Formula; System; Theory; Remark; Result
Rh(CH3CH(CH2)CH3)(CO)2 adsorbed on Al/Rh-terminated RhAl(110); -; r2SCAN+rVV10//rev-vdW-DF2; the same calculation in rev-vdW-DF2 missed its lab check; formation energy relative to Rh(s), CH4(g), H2O(g) and H2(g) 5.38 eV
an O vacancy near the interface of SiO2 on Si0.75Ge0.25(001) strained to Si; 0.2 Å into the Si0.75Ge0.25 from interface 2, at a site bonded to 2 Si, Fermi level at the VBM of Si0.75Ge0.25, against O2 molecules; HISS; "one site in one model; a charge may be bound only by the small cell; not checked against measurements"; formation energy for a defect charge of +1 6.55 eV
atomic hydrogen on the cobalt/silicon-terminated (100) face of CoSi precovered with silicon at 14.1 atoms/nm²; cell cross-section 1.56 nm^2; rev-vdW-DF2; this method missed its lab check on clean surfaces; formation energy relative to H2(g) -0.45 eV
N_O in amorphous In-Ga-Zn-O (In:Ga:Zn = 2:1:3); O position with first-shell Zn at 1.85, 2.10 Å and In at 2.15 Å in the undefected host, EF at the CB minimum, (1/2)N2 and (1/2)O2 as energy references; DD-PBE0; "a learned potential made the glass; not checked against measurements, and a related check on crystals missed; one site in one model"; "energy of formation for charge state +1 5.22 eV; energy of formation for charge state -1 3.53 eV"